Calculations on MgPb3S3Se (space group R3m) with AM05 (remark: doubtful: the gap is so narrow that the bands may be inverted) yield an electron band mass of 0.25 m_0.